Calculations on the reaction Ge2H6(g) → Ge2H5* + H* (dissociative adsorption) at the two atoms of one dimer (bare Si and bare Si) on otherwise H-covered Si(001)-2×1 (2.36 nm² cell) with RPBE//r2SCAN+rVV10 (remark: r2SCAN+rVV10 missed its lab check on barriers) yield a transition-state energy relative to the adsorbed state of 0.22 eV, a transition state energy with respect to the isolated reactants of 0.32 eV, a reverse barrier of 2.12 eV and an energetic span of the reaction path (largest rise from any state to a later one) of 0.32 eV.
Calculations on the reaction O-H* + Ru(EtCp)(dmpd) → O-Ru(dmpd)* + EtCpH (Ru(EtCp)(dmpd) = (2,4-dimethylpentadienyl)(ethylcyclopentadienyl)ruthenium) on amorphous HfO2 with 6.7 OH per nm² (1.19 nm² cell) with HSE06-D3(BJ)//r2SCAN+rVV10 (remark: r2SCAN+rVV10 missed its lab check on barriers; crowded by its periodic images; one patch of a glass that a learned potential made) yield a ΔE‡ (from the adsorbed state) of 2.37 eV and a TS energy relative to separated reactants of 0.74 eV.